Calculated properties

r2SCAN run on Ba₈MgAu₂ in C2/m, no. 12 (remark: elastically unstable) finished: C44 = 5.3 GPa, C55 = 10.7 GPa, C66 = -2.6 GPa, C15 = 0.7 GPa, C25 = -3.2 GPa, C35 = 1.1 GPa